Computed values

DFT-r2SCAN run on ZrSrN₂ [R-3m] finished: high-frequency dielectric constant ε∞ (r2SCAN) = 9.07
DFT-r2SCAN run on rubidium germanium bromide [R3m] finished: high-frequency dielectric constant ε∞ (r2SCAN) = 5.54
DFT-r2SCAN run on rubidium hydrogen selenide [Pmc2₁] finished: high-frequency dielectric constant ε∞ (r2SCAN) = 3.58
DFT-r2SCAN run on ordered ZrNI₀.₅Cl₀.₅ [R3m] finished: high-frequency dielectric constant ε∞ (r2SCAN) = 6.01
DFT-r2SCAN run on CsTl₇Te₄O₁₂ [P1] finished: high-frequency dielectric constant ε∞ (r2SCAN) = 4.82
DFT-r2SCAN run on ZnBe(SeCN)4 [P-4] finished: high-frequency dielectric constant ε∞ (r2SCAN) = 3.00
DFT-r2SCAN run on LiAsTe₂ [R-3m] finished: high-frequency dielectric constant ε∞ (r2SCAN) = 19.94
DFT-r2SCAN run on Ga₂PdSe₄ [I4/m] finished: high-frequency dielectric constant ε∞ (r2SCAN) = 8.78
DFT-r2SCAN run on TlH₂SCl [Pmma] finished: high-frequency dielectric constant ε∞ (r2SCAN) = 3.50
DFT-r2SCAN run on HfCaLi₂F₈ [I-4] finished: high-frequency dielectric constant ε∞ (r2SCAN) = 2.24
DFT-r2SCAN run on scandium pyrogermanate [Fd-3m] finished: high-frequency dielectric constant ε∞ (r2SCAN) = 4.40
DFT-r2SCAN run on NbON [C2/m] finished: high-frequency dielectric constant ε∞ (r2SCAN) = 7.99
DFT-r2SCAN run on Hg₃Te₂Cl₂ [I2₁3] finished: high-frequency dielectric constant ε∞ (r2SCAN) = 6.84
DFT-r2SCAN run on PbGeS₃ [P2₁] finished: high-frequency dielectric constant ε∞ (r2SCAN) = 6.89
DFT-r2SCAN run on aluminum nitride [P6₃/mmc] finished: high-frequency dielectric constant ε∞ (r2SCAN) = 4.85; vs lab value: AlN (P63mc): electronic permittivity = 4.6
DFT-r2SCAN run on BiNaP₂S₆ [Pc] finished: high-frequency dielectric constant ε∞ (r2SCAN) = 6.79
DFT-r2SCAN run on HgSc2O4 [Fd-3m] finished: high-frequency dielectric constant ε∞ (r2SCAN) = 4.91
DFT-r2SCAN run on W₂AlLiN₄ [P-3m1] finished: high-frequency dielectric constant ε∞ (r2SCAN) = 11.44
DFT-r2SCAN run on K₃GeClF₆ [P6₃mc] finished: high-frequency dielectric constant ε∞ (r2SCAN) = 2.07
DFT-r2SCAN run on Ba2AlSbO6 [Fm-3m] finished: high-frequency dielectric constant ε∞ (r2SCAN) = 4.10
DFT-r2SCAN run on ZnGeTe₅ [I-4] finished: high-frequency dielectric constant ε∞ (r2SCAN) = 14.57
DFT-r2SCAN run on Y₂CaSe₄ [I-42d] finished: high-frequency dielectric constant ε∞ (r2SCAN) = 7.85
DFT-r2SCAN run on K2Te3 [Pnma] finished: high-frequency dielectric constant ε∞ (r2SCAN) = 7.94
DFT-r2SCAN run on KI₂O₅F [P2₁] finished: high-frequency dielectric constant ε∞ (r2SCAN) = 3.14
DFT-r2SCAN run on CdZn(SeCN)4 [I-4] finished: high-frequency dielectric constant ε∞ (r2SCAN) = 3.41
DFT-r2SCAN run on ScBa₂HO₃ [I4mm] finished: high-frequency dielectric constant ε∞ (r2SCAN) = 4.08
DFT-r2SCAN run on dicalcium silicide [Fm-3m] finished: high-frequency dielectric constant ε∞ (r2SCAN) = 9.70
DFT-r2SCAN run on Sc₃AsSe₂I₂ [Immm] finished: high-frequency dielectric constant ε∞ (r2SCAN) = 8.97
DFT-r2SCAN run on wurtzite-derived zinc silicon nitride finished: high-frequency dielectric constant ε∞ (r2SCAN) = 4.80
DFT-r2SCAN run on ThZnPN [P4/nmm] finished: high-frequency dielectric constant ε∞ (r2SCAN) = 10.48
DFT-r2SCAN run on TiNaCsO₃ [Cmcm] finished: high-frequency dielectric constant ε∞ (r2SCAN) = 3.45
DFT-r2SCAN run on Ag₂KPS₄ [I-42m] finished: high-frequency dielectric constant ε∞ (r2SCAN) = 5.36